| compound | space group | case | theory | remark | result |
|---|---|---|---|---|---|
| VGa3 | I4/mmm | (100) surface, 9.2 Å film | r2SCAN | - | work function 4.61 eV |
| (001) monoclinic FeCo2Se4 surface | C2/m | 5.3 Å thick | PBEsol | - | net moment 0.56 μB/atom |
| orthorhombic ZrGeSSe3 | Cmc21 | 2D sheet, 1 monolayer | HSE06+D3 | - | theoretical smallest direct gap 1.785 eV |
| rhombohedral Mn3Co2Te6 | R-3 | - | LDA | - | density of states within about 0.4 eV of the Fermi level 0.868 states/eV per atom; spin polarisation near the Fermi level -16.10 %; largest spin moment on one atom 2.997 μB |
| tetragonal BaRh2Zn2 | I4/mmm | - | PET-OMat-S (machine-learned potential) | - | energy of formation -0.26 eV/atom |
| orthorhombic Na3POS3 | Cmc21 | substitutional Se impurity at the O site (Se_{O}), 1 of 4 replaced | HSE06 | - | theoretical widest gap near the Fermi level 3.301 eV; theoretical gap between filled and empty levels 3.301 eV |
| rhombohedral In3Se2 | R-3m | substitutional S impurity at the Se site (S_{Se}), 1 of 14 replaced | PBEsol+D3(BJ) | - | density of states within about 0.4 eV of the Fermi level 0.267 states/eV per atom |
| (100) tetragonal SmCoSb2 surface | P4/nmm | 4.3 Å thick | r2SCAN | doubtful | work function 4.01 eV |